Crystal, Case, Functional, Remark, log10(k_rev/s⁻¹) at 250 °C
bare W(110), "reaction Hf(MeCp)2Me(OMe) → C14H19HfO* + H* (by C-H scission; Hf(MeCp)2Me(OMe) = methoxo(methyl)bis(methylcyclopentadienyl)hafnium) at a full inhibitor layer of pyridine (bound by pyridine → C5H4N* + ½ H2; 4.7 per nm²), 1.48 nm² cell, gas at 10 Pa", transition-state theory on r²SCAN+rVV10, "not checked against measurements; a product has no bond to the surface, and might desorb; the inhibitors move aside, over an unknown barrier; with estimated vibrations", -3.6